DFT results

aluminum nitride (No. 216), Cr(Al), 1 out of 27 by r2SCAN+rVV10 -> net spin moment of the cell 3 μB, largest spin moment on one atom 2.393 μB